First-principles data

Compound; Case; Theory; Remark; Result
1,3-dimethylimidazol-2-ylidene adsorbed on Ru(0001), with a quarter layer of O in hcp hollows (2×2); adsorbed as the whole molecule, 0.99 per square nanometre; rev-vdW-DF2; a bond of the surface opens; minimum C-O distance between adsorbate C and surface O 1.27 Å
CO on clean α-MoO3(010); adsorbed as the whole molecule, 0.77 per square nanometre; r2SCAN+rVV10; "electrons probably enter the slab's conduction band, so it's sensitive to the cell and method; at best metastable, as a reacted form is lower in r2SCAN+rVV10; a bond of the surface opens"; "minimum C-O distance between adsorbate C and surface O 1.19 Å; largest change in carbon-oxygen bond length on adsorption 0.012 Å"
CH2 adsorbed on hydroxylated α-Al2O3(0001), with 15.3 bridging OH per nm²; coverage 0.73 per nm², intact; r2SCAN+rVV10; at best metastable, as a reacted form is lower in r2SCAN+rVV10; "minimum C-O distance between adsorbate C and surface O 1.56 Å; largest change in carbon-hydrogen bond length on adsorption 0.021 Å"